{"formula": "Ag2HfTi", "sg": "#99", "xc": "DFT-PBEsol", "elastic constant C13 [GPa]": 112.6, "elastic constant C33 [GPa]": 169.5, "elastic constant C44 [GPa]": 87.68, "Voigt-Reuss-Hill Poisson ratio ν_VRH": 0.310, "isotropic aggregate VP [km s⁻¹]": 4.482, "aggregate shear-wave velocity VS [km s⁻¹]": 2.353}
{"formula": "Mg4RhSc5", "sg": "#123", "case": "(1 1 0) slab, 9.2 Å film", "xc": "DFT-PBEsol", "mean density of states in a window of roughly ±0.2 eV centred on EF [states/eV per atom]": 1.233}
{"formula": "Al4As3GaP2", "sg": "#44", "xc": "DFT-PBEsol", "isotropic aggregate VP [km s⁻¹]": 6.172, "aggregate shear-wave velocity VS [km s⁻¹]": 3.481, "θD from the mean sound velocity [K]": 412.4}
{"formula": "CuSiY", "sg": "#194", "case": "(11-20) slab, 4.1 Å film", "xc": "DFT (r2SCAN)", "ionization energy [eV]": 3.85}
{"formula": "CoRhScSn", "sg": "#47", "xc": "hybrid DFT (HSE06)", "net spin moment [μ_B/atom]": 0.26}
{"formula": "Cu3Zr5", "sg": "#123", "case": "neutral vacancy on the copper sublattice (V_Cu) (12-fold site), 32-atom cell", "xc": "DFT (r2SCAN)", "remark": "doubtful: the cells may differ in a second way, such as a distortion that only some of them made, so their differences needn't come from the stated change", "average outward displacement of the defect's nearest neighbors [Å]": -0.040, "maximum host-atom displacement [Å]": 0.276}
{"formula": "C4Ta3Zr", "sg": "#47", "case": "neutral vacancy on the tantalum sublattice (V_Ta) (site 1 of 2), 32-atom cell, from the pure elements", "xc": "DFT-PBEsol", "remark": "doubtful", "defect formation enthalpy ΔHf [eV]": 5.18}
{"formula": "Mg2Pb3S3Se2", "sg": "R3m", "case": "(11-20) surface, 8.1 Å film", "xc": "MS2", "remark": "doubtful: it includes the strain energy of another functional's geometry", "surface energy [J m⁻²]": 0.39}
{"formula": "Cd2S2Se3Zn3", "sg": "#160", "xc": "PET-OMAD-S (machine-learned potential)", "remark": "without LO-TO splitting", "highest phonon wavenumber at q = 0 (without LO–TO splitting) [1/cm]": 321}
{"formula": "Hf4MnRu7Ta4", "sg": "#215", "xc": "DFT (r2SCAN)", "ρ_calc [g/cm^3]": 14.24, "average nearest-neighbor distance ⟨dNN⟩ [Å]": 2.738, "cell length a [Å]": 6.355, "average distance between Mn and its 8 nearest neighbours [Å]": 2.728, "average distance between Ru and its 8 nearest neighbours [Å]": 2.755}
{"formula": "HgIn2Se2Te2", "sg": "C2", "case": "Ga substituting for In (site 1 of 2), 1 in 10", "xc": "DFT-PBEsol", "substitution energy [eV]": -0.07}
{"formula": "Hf2TiTaN", "sg": "P4/mmm", "case": "neutral Ta vacancy, 40-atom cell", "xc": "HISS", "mean density of states in a window of roughly ±0.4 eV centred on EF [states/eV per atom]": 0.431}